Computed values

| compound | symmetry | system | functional | remark | result |
|---|---|---|---|---|---|
| ordered GaTe0.5Se0.5 | - | two-dimensional crystal, +2% biaxial strain in its plane | HSE06 | - | calculated band gap 2.07 eV |
| TaSSe | P-6m2 | at 1 GPa | optB88-vdW | - | density of states within about 0.2 eV of the Fermi level 0.810 states/eV per atom |
| Al3CuPt | P3m1 | - | PET-OMat-S (machine-learned potential) | - | formation energy -0.61 eV/atom |
| ordered ZrSe1.5S0.5 | Cm | +1% biaxial strain in the (100) plane | GFN1-xTB (tight binding) | doubtful: it relaxed to a cell whose proportions differ from the given one's by over 8% | volume 24.1 Å³/atom |
| Fe6Co | C2/m | -1% uniaxial strain along [001] | PBE | - | lattice constant a 16.38 Å; lattice constant b 4.030 Å; lattice constant c 2.437 Å; density 8.175 g/cm³; mean distance to the nearest neighbour 2.437 Å; shortest distance from Co to its first shell of neighbours 2.437 Å |
| EuIr2Ge2 | I4/mmm | - | revPBE | doubtful | density of states within about 0.2 eV of the Fermi level 0.708 states/eV per atom; spin polarisation near the Fermi level 55.78 % |
| Ni3MnCs4F12 | R-3m | - | PBEsol+U | - | net magnetic moment 0.55 μB/atom |
| ordered Si0.5Ge2.5N4 | Pm | +2.4% biaxial strain in the (001) plane | CHGNet 0.3.0 (machine-learned potential) | - | energy relative to the unstrained cell 9.283 meV/atom; mean in-plane stress, positive in tension 4.997 GPa |